Computed values

When NaLiBa2Pd2H6 (P-3m1) is calculated with revPBE, the volume is 16.2 Å³/atom.
We ran r2SCAN on CsTlTiH6 (cesium thallium titanium hydride) (P3m1) (remark: doubtful) and found that its electron effective mass m* is 5.97 mₑ.
When TiTaGe2Si2 (C2) is calculated with SevenNet-l3i5 (machine-learned potential), the formation energy from the elements is -0.43 eV per atom.
When BaPbZr2O6 (barium lead zirconium oxide) (I4mm) is calculated with PBEsol (remark: doubtful), the directionally averaged hole effective mass (harmonic mean) is 1.085 mₑ.
We ran PBEsol on Sc2In2AlN5 (scandium indium aluminum nitride) (R3m) and found that its directionally averaged hole effective mass (harmonic mean) is 0.571 mₑ.
When CdZn2Se3 (P3m1) (+1% uniaxial strain along [11-20]) is calculated with GLLB-SC, the electron effective mass m* is 0.11 mₑ.
When Sn3GeO8 (C2/m) (+4.5% biaxial strain in the (010) plane) is calculated with HSE06@PBE, the calculated band-gap energy is 2.36 eV.
We ran PET-OMat-S (machine-learned potential) on Hf3P2Se2S (Amm2) and found that its volume is 20.5 Å³/atom.
We ran PBE on SrNbO3 (strontium niobium oxide) (Imma) (remark: doubtful: it includes the strain energy of another functional's geometry) and found that its formation energy from the elements is -2.75 eV per atom.
When Al4P3N (P-43m) is calculated with PBEsol, the electron effective mass m* is 0.21 mₑ.
When YBa2Cu3O7 (Pmmm) (+0.5% biaxial strain in the (001) plane) is calculated with PBEsol, the DOS within ~0.4 eV of E_F is 0.322 states/eV per atom, the total energy per atom referenced to zero strain is 0.620 meV atom⁻¹ and the mean in-plane stress σ_∥ (positive = tensile) is 1.527 GPa.
We ran PBE on the Lu-Ni-Al compound LuNi3Al9 (R32) and found that its volume is 16.0 Å³/atom.
We ran LDA on PbSi7C8 (P3m1) (at 8 GPa) and found that its volume is 10.7 Å³/atom.
We ran PET-OMat-S (machine-learned potential) on a 2D form of Ge2MoCrTe6 (+0.5% uniaxial strain in its plane, at right angles to a shortest lattice vector) and found that its total energy per atom referenced to zero strain is 0.138 meV atom⁻¹ and its in-plane uniaxial stress (+ tensile, − compressive) is 0.226 N/m.
When delafossite AgInO2 (R-3m) is calculated with PBEsol, the softest optical mode frequency at q = 0 (negative if unstable) is 82.82 cm^-1.
We ran PET-OMat-S (machine-learned potential) on TaNbN2 (tantalum niobium nitride) (Imm2) and found that its volume is 11.0 Å³/atom.
When LiSbS2 (R3m) is calculated with PET-MAD-S 1.6 (machine-learned potential), the elastic modulus C11 is 48.95 GPa, the elastic modulus C12 is 57.63 GPa, the elastic modulus C13 is 11.60 GPa, the elastic modulus C33 is 28.44 GPa and the elastic modulus C44 is 12.61 GPa.
We ran LDA on a 2D form of Nb2SeTe3 (+1.6% uniaxial strain along a shortest lattice vector) and found that its DOS within ~0.2 eV of E_F is 0.896 states/eV per atom.
When MgSnN2 (magnesium tin nitride) (P3m1) (at 20 GPa) is calculated with PET-OMAD-S (machine-learned potential), the softest optical mode frequency at q = 0 (negative if unstable) is 116.1 cm^-1.
We ran LDA on PdRu3Si4 (palladium ruthenium silicide) (Amm2) (on the lattice of PdNi3Si4) and found that its DOS within ~0.2 eV of E_F is 0.653 states/eV per atom.
When ScGe2SbTe5 (P3m1) (-0.5% uniaxial strain along [1-100]) is calculated with rev-vdW-DF2, the a-axis lattice constant is 4.199 angstrom, the unit cell dimension c is 17.09 angstrom, the mass density is 6.026 g/cm^3, the ⟨d_NN⟩ is 2.925 angstrom, the minimum first-shell distance around Sc is 2.883 angstrom and the longest Sc bond length in the first coordination shell is 3.016 angstrom.
When Ag2CuSn (P3m1) is calculated with r2SCAN, the volume is 18.2 Å³/atom.
When the Au-Ag-In compound AuAgIn (R3m) is calculated with LDA (VWN), the calculated band-gap energy is 0.00 eV.
We ran r2SCAN on ZrNb3C2N2 (P-3m1) (P-3m1 order with 12% unlike pairs) and found that its formation energy from the elements is -1.08 eV per atom.